{"formula": "amorphous InGaZnO4", "case": "In atom (bonded to 6 O; 3.79 Å from the defect) at an O vacancy (charge 0; the missing O was bonded to 2 In and 2 Zn; nearest metals In at 1.4 Å, Zn at 1.8 Å, In at 2.4 Å, Zn at 2.8 Å and In at 3.8 Å)", "xc": "DFT (r2SCAN)", "remark": "not checked against measurements; a learned potential made the glass; with the core hole its sign may differ", "initial-state In 1s binding energy relative to the average for indium in the defect-free film [eV]": -0.43, "In 1s BE shift (initial state only, same atom, defective minus pristine) [eV]": -0.17}